Simulation summary

At the DFT-HSE06 level, As(N) in wurtzite gallium mononitride (remark: the host's gap may be too narrow) shows a transition level above valence band (+1/0) of 0.63 eV and a transition level below conduction band (+1/0) of 2.58 eV. Measurements on GaN (P63mc) find a defect level above the valence band of 0.6 eV (for As, donor-like state, approximate value). According to DFT-HSE06, S(C) in monoclinic tetraboron carbide (space group Cm) (at the 2a Wyckoff position with 6 B nearest neighbours, average distance 1.74 Å) (remark: the host's gap may be too narrow) has a transition level above valence band (+2/0) of 1.79 eV and a transition level below conduction band (+2/0) of 2.01 eV. At the rev-vdW-DF2 level, freestanding 1T-PtS2 monolayer with one Bi adatom (remark: depends on the cell's size; such values missed their lab check) shows a transition level above valence band (+1/0) of 0.40 eV, a transition level below conduction band (+1/0) of 1.36 eV and a transition level relative to the vacuum level (+1/0) of -6.16 eV. According to rev-vdW-DF2, Ge on Se's site in free-standing monolayer GeSe (puckered) (remark: an unsure charge correction; its spin or shape changed in this method; such values missed their lab check) has a transition level above valence band (-1/-2) of 1.15 eV, a transition level below conduction band (-1/-2) of 0.03 eV and a transition level relative to the vacuum level (-1/-2) of -3.56 eV. According to DFT-r2SCAN, V(B) in c-boron monoarsenide (total magnetic moment 2 μB for q = -1 and 1 μB for q = -2) (remark: the spin is unsure; this method missed its lab check) has a transition level above valence band (-1/-2) of 0.89 eV and a transition level below conduction band (-1/-2) of 0.49 eV. According to DFT-r2SCAN, the F(O)-F(O) complex in monoclinic hafnium zirconate (space group Pc) (ordered phase of the alloy, minimum-energy defect configuration at each q) (remark: the pair may not be bound; its two charges lie on unlike sites or axes; not checked against measurements) has a transition level above valence band (+2/-2) of 4.25 eV, a pressure coefficient of the transition level's height above the valence band (+2/-2) of 7 meV/GPa and a pressure coefficient of the transition level's depth below the conduction band (+2/-2) of 6 meV/GPa. According to DFT-HSE06, Ru(i) in zinc blende aluminium antimonide (remark: a lower state may be missing; spin-orbit coupling matters here, and is left out; less sure for a partly filled d or f shell; this method missed its lab check) has a transition level above valence band (+1/0) of 0.25 eV and a transition level below conduction band (+1/0) of 1.50 eV. According to G0W0@r2SCAN + r2SCAN+rVV10 relaxation energies, Ti(Cd) in wurtzite cadmium(II) sulfide (space group P63mc) (remark: less sure for a partly filled d or f shell; not converged with the cell's size; not checked against measurements) has a transition level above valence band (+2/+1) of 1.37 eV. At the DFT-HSE06 level, As(Zr) in rhombohedral lead zirconate titanate 50/50 (space group R3m) (remark: the host's gap is unsure; this method missed its lab check) shows a transition level above valence band (+1/-1) of 2.05 eV and a transition level below conduction band (+1/-1) of 1.88 eV. At the DFT-r2SCAN level, C(Si) in α-quartz silicon(IV) oxide (space group P3221) (global-minimum configuration found for each charge state) (remark: not checked against measurements) shows a transition level above valence band (+1/0) of 0.08 eV, a pressure coefficient of the transition level's height above the valence band (+1/0) of -92 meV/GPa and a pressure coefficient of the transition level's depth below the conduction band (+1/0) of 185 meV/GPa. According to r2SCAN with HSE06 band edges + a polaron self-interaction correction, Mg(i) in ferroelectric orthorhombic zirconium oxide (remark: the carriers may be the host's own; a lower state may be missing; a charge may not be stable; the host's gap may be too narrow; the carriers probably lie mostly on the host's atoms) has a transition level above valence band (+2/+1) of 4.56 eV, a transition level below conduction band (+2/+1) of 0.94 eV, a transition level above valence band (+1/0) of 4.72 eV and a transition level below conduction band (+1/0) of 0.78 eV. At the DFT-HSE06 level, Cd on Sn's site in free-standing monolayer 1T-SnS2 (remark: the defect holds the carrier little better than the perfect sheet does; the same atoms are lower as another defect; such values missed their lab check) shows a transition level above valence band (+2/+1) of -0.14 eV, a transition level below conduction band (+2/+1) of 2.66 eV and a transition level relative to the vacuum level (+2/+1) of -7.58 eV. According to DFT-r2SCAN, Ir interstitial in a-Si3N4 (mean over the most stable site of each cell) (remark: not checked against measurements; a learned potential made the glass; the guest binds to a flaw of the glass in some cells) has a transition level above valence band (+2/+1) of 0.17 eV and a transition level above valence band (+1/-1) of 1.17 eV. According to r2SCAN+rVV10 on r2SCAN geometries, Al interstitial in a-CaMgSi2O6 (mean over the most stable site of each cell) (remark: not checked against measurements; a learned potential made the glass) has a transition level above valence band (+3/+1) of 2.98 eV. According to DFT-r2SCAN, the V(O)-V(Y) complex in C-type yttrium(III) oxide (global-minimum configuration found for each charge state) (remark: a doubtful electronic state; not checked against measurements) has a transition level above valence band (-2/-3) of 4.67 eV, a pressure coefficient of the transition level's height above the valence band (-2/-3) of 24 meV/GPa and a pressure coefficient of the transition level's depth below the conduction band (-2/-3) of 3 meV/GPa. At the rev-vdW-DF2 level, oxygen vacancy in free-standing single-layer SnO (remark: an unsure charge correction; such values missed their lab check) shows a transition level above valence band (+2/+1) of 0.84 eV, a transition level below conduction band (+2/+1) of 2.20 eV and a transition level relative to the vacuum level (+2/+1) of -4.74 eV.